Computed values

formula; symmetry; functional; remark; magnetic moment per atom [μB/atom]
fluorite CdF2; Fm-3m; r2SCAN+rVV10; -; 0.00
Li₃Cd₃Ga₂Nb₄O₈; P3̄m1; r²SCAN; -; 0.00
YZnF₅; C2/c; PBE0; -; 0.00
NdCoAsO; P4/nmm; r²SCAN; "4f moments left out; the magnetic order is undecided"; 0.15